Ag3 Zr2 (P4/nmm, #129) | r2SCAN | perceptual lightness L* 78 | color coordinate a* 1 | yellowness (b*) -2 | chroma in the CIE L*a*b* colour space 2
Ca4 Ni1 Zn3 (Pmm2, #25) | r2SCAN | perceptual lightness L* 85 | color coordinate a* 0.00 | yellowness (b*) 5 | chroma in the CIE L*a*b* colour space 5